Calculated properties

- loss of one Cl atom from adsorbed MoCl<sub>2</sub> to the Mo(110) surface, leaving MoCl* and Cl*: rev-vdW-DF2 (remark: this method missed its lab check) activation barrier from the adsorbed reactant 0.38 eV
- scission of a ring bond in cyclo[CCCH<sub>2</sub>CH<sub>2</sub>CCCH<sub>2</sub>CH]*, yielding CCH<sub>2</sub>CH<sub>2</sub>CCCH<sub>2</sub>CHC*, on Ru(0001): optB88-vdW//rev-vdW-DF2 (remark: the same calculation in rev-vdW-DF2 missed its lab check) activation barrier from the adsorbed reactant 0.46 eV